Computed values

According to DD-PBE0 on HSE06 geometries, a pair made of Ti incorporated on the Hf sublattice and N incorporated on the O sublattice (Ti(Hf)–N(O)) in ferroelectric orthorhombic hafnium oxide (charge 0, spin 1/2, on the O site with 3 Hf at a mean 2.10 Å, about C1 symmetry, nucleus: O with 3 Hf at 2.02 to 2.16 Å, 2.69 Å from the atom with the most spin) (remark: this charge is never the stable one; the electron may be partly the host's own) has an a_iso(¹⁷O) of -11.8 MHz, a ¹⁷O dipolar hyperfine coupling T (A∥ = a_iso + 2T) of -6.42 MHz, a CQ(¹⁷O) of 1.78 MHz and a ∫(ρ↑ − ρ↓) dV over the atom's Voronoi cell of 0.037 electrons.
At the r2SCAN on HSE06 geometries level, a pair made of Ga incorporated on the Al sublattice and F incorporated on the O sublattice (Ga(Al)–F(O)) in theta-alumina (charge 0, spin 1/2, on the Al site with 4 O at a mean 1.77 Å and the O site with 3 Al at a mean 1.83 Å, about Cs symmetry, nucleus: O with 2 Al at 1.74 to 1.82 Å and 1 Ga at 1.87 Å, 1.87 Å from the atom with the most spin, mean of 2 alike) (remark: this charge is never the stable one; in a test radical the isotropic part was over 25% off the all-electron value) shows an a_iso(¹⁷O) of -106 MHz and a ¹⁷O dipolar hyperfine coupling T (A∥ = a_iso + 2T) of -11.4 MHz.
At the DD-PBE0 on HSE06 geometries level, Re on Ga's site in β-Ga2O3 (C2/m) (charge +1, spin 3/2, on the Ga site with 6 O at a mean 2.00 Å, about Cs symmetry, nucleus: O with 2 Ga at 1.86 to 1.98 Å and 1 Re at 2.00 Å, 2.0 Å from the atom with the most spin, mean of 2 alike) shows an a_iso(¹⁷O) of -1.80 MHz, a ¹⁷O dipolar hyperfine coupling T (A∥ = a_iso + 2T) of -3.26 MHz, a CQ(¹⁷O) of 5.10 MHz and a ∫(ρ↑ − ρ↓) dV over the atom's Voronoi cell of 0.115 electrons.
According to PBEsol on HSE06 geometries, a pair made of an O monovacancy and Ti incorporated on the Mg sublattice (V(O)–Ti(Mg)) in periclase (magnesium oxide) (charge 0, spin 1, about C4v symmetry, nucleus: O with 5 Mg at 2.08 to 2.10 Å and 1 Ti at 2.27 Å, 2.27 Å from the atom with the most spin) has an a_iso(¹⁷O) of 0.57 MHz, a ¹⁷O dipolar hyperfine coupling T (A∥ = a_iso + 2T) of 0.82 MHz, a CQ(¹⁷O) of -0.54 MHz and a ∫(ρ↑ − ρ↓) dV over the atom's Voronoi cell of 0.034 electrons.
At the HSE06 level, a pair made of an interstitial H atom and La incorporated on the Zr sublattice (H(i)–La(Zr)) in monoclinic zirconia (No. 14) (charge +1, spin 1/2, about C1 symmetry, nucleus: O with 1 O at 2.10 Å and 4 Zr at 2.22 to 2.45 Å, 2.1 Å from the atom with the most spin) (remark: a lower, rearranged state exists) shows an a_iso(¹⁷O) of -73.8 MHz, a ¹⁷O dipolar hyperfine coupling T (A∥ = a_iso + 2T) of -73.1 MHz, a CQ(¹⁷O) of -7.19 MHz, an EFG asymmetry (Vxx − Vyy)/Vzz of 0.03, a ∫(ρ↑ − ρ↓) dV over the atom's Voronoi cell of 0.452 electrons and a site-projected net spin of s character (PAW sphere) of 0.012 electrons.
At the HSE06 level, C on O's site next to F on O's site in HfZrO4 (Pc) (polar orthorhombic phase, Hf and Zr in alternate (001) planes, charge 0, spin 1/2, on the O site with 1 Hf and 2 Zr at a mean 2.11 Å and the O site with 2 Hf and 2 Zr at a mean 2.19 Å, about C1 symmetry, nucleus: O with 2 Hf at 2.07 to 2.12 Å and 1 Zr at 2.14 Å, 4.3 Å from the atom with the most spin) (remark: this charge is never the stable one) shows an a_iso(¹⁷O) of -10.9 MHz, a ¹⁷O dipolar hyperfine coupling T (A∥ = a_iso + 2T) of -3.03 MHz, a CQ(¹⁷O) of 1.78 MHz, an EFG asymmetry (Vxx − Vyy)/Vzz of 0.47, a ∫(ρ↑ − ρ↓) dV over the atom's Voronoi cell of 0.017 electrons and a site-projected net spin of s character (PAW sphere) of 0.001 electrons.